Task: estimate the HSE06 result for a (110) slab of Cu3AsTe4 (Pmn2_1) (10.9 Å thick).
Answer: work function 5.52 eV

Q: What does r2SCAN give for a neutral scandium vacancy (V_Sc) (11-fold site) in Sc4RuRh2Sn (R-3m) (32-atom cell, chemical potentials of the pure elements)?
A: The formation enthalpy is 2.40 eV.